Computed values

crystal	system	theory	remark	result
unsupported 8-cation-layer (011) slab cleaved from ferroelectric o-HfO₂ (Pca21)	polar along c, added F⁻/H⁺ ion pairs at 1 per 37 Å² cell, anion on the positive face and cation on the negative	r2SCAN+rVV10	not checked against measurements; sensitive to the arrangement of H; the k-mesh can miss a band edge	IP of the P+ surface 8.22 eV; ionization energy of the negative polar surface 5.66 eV; EA of the positively polarized surface 4.12 eV; electron affinity of the negative polar surface 1.57 eV; computed energy gap (counting any surface states) 4.1 eV
freestanding ZrO₂ membrane with (001) faces and 8 cation layers, derived from the tetragonal P42/nmc polymorph	indexing cell: 3.6 × 3.6 × 5.2 Å, adsorbates: none	HSE06 on r2SCAN+rVV10 geometries	this method missed its lab check; the k-mesh can miss a band edge	mean bulk-based ionization potential (IP) of the top and bottom surfaces 8.89 eV